Computed values

We ran r2SCAN ΔSCF on r2SCAN+rVV10 geometries on a Si atom (in C3H9Si; bonded to 3 C, and to Au of the surface) of the adsorbed product of the step SiMe3(NMe2) → SiMe3* + NMe2* on bare Au(111) surface (coverage 0.86 per nm²) (remark: not checked against measurements; the real surface's full reconstruction is left out; the product may have lower forms) and found that its core-level Si 2p3/2 binding-energy shift (relative to Si bonded to N and 3 C in gaseous SiMe3(NMe2), after adding the adsorbate-free surface's work function) is -1.26 eV, its initial-state part of the Si 2p3/2 shift (relative to Si bonded to N and 3 C in gaseous SiMe3(NMe2), after adding the adsorbate-free surface's work function) is 1.50 eV and its final-state (screening) part of the Si 2p3/2 shift (relative to Si bonded to N and 3 C in gaseous SiMe3(NMe2), after adding the adsorbate-free surface's work function) is -2.76 eV.

We ran PBEsol ΔSCF on r2SCAN+rVV10 geometries on a Si atom (in C2H6ClSi; bonded to 2 C and Cl, and to C of the surface) of reacted SiMe3Cl (split into C2H6ClSi (on C and Si) and CH3 (on Si)) on 4H-SiC (11-20), clean (coverage 0.93 per nm²) (remark: not checked against measurements; other products may be lower) and found that its core-level Si 2p3/2 binding-energy shift (relative to Si bonded to 3 C and Cl in gaseous SiMe3Cl) is 0.09 eV.

When a Si atom (in C3H9Si; bonded to 3 C, and to O of the surface) of reacted SiMe3Cl (split into C3H9Si (on O) and Cl (on Al)) on bare alpha-Al₂O₃ (1-102) (coverage 0.82 per nm²) is calculated with PBEsol ΔSCF on r2SCAN+rVV10 geometries (remark: not checked against measurements; other products may be lower), the core-level Si 2p3/2 binding-energy shift (relative to Si bonded to 3 C and Cl in gaseous SiMe3Cl) is -0.51 eV.

When a Si atom (bonded to 3 H and N) of intact adsorbed SiH3(NiPr2) on Ge(100)-p(2×2) (clean, buckled dimers) (coverage 0.78 per nm²) is calculated with r2SCAN ΔSCF on r2SCAN+rVV10 geometries (remark: not checked against measurements), the core-level Si 2p3/2 binding-energy shift (relative to Si bonded to 3 H and N in gaseous SiH3(NiPr2)) is -0.38 eV, the initial-state part of the Si 2p3/2 shift (relative to Si bonded to 3 H and N in gaseous SiH3(NiPr2)) is 1.71 eV and the final-state (screening) part of the Si 2p3/2 shift (relative to Si bonded to 3 H and N in gaseous SiH3(NiPr2)) is -2.09 eV.

We ran RPBE ΔSCF on r2SCAN+rVV10 geometries on a surface Si atom (bonded to 4 Ni and Si, and to C of the adsorbate; 0.1 Å above the adsorbate-free surface's top heavy atom) beside adsorbed MgCp2 (with a ligand detached from its metal) on pristine NiSi(010) in the Pnma setting with b as the smallest lattice parameter (coverage 0.89 per nm²) (remark: its lab check passed, but had no case like this; the thin slab distorts; the surface is metastable, as it has a lower form; partly dissociated, with a bond stretched by over 18%; at best metastable, as a reacted form is lower) and found that its core-level Si 2p3/2 binding-energy shift (relative to the substrate's own line) is 0.00 eV.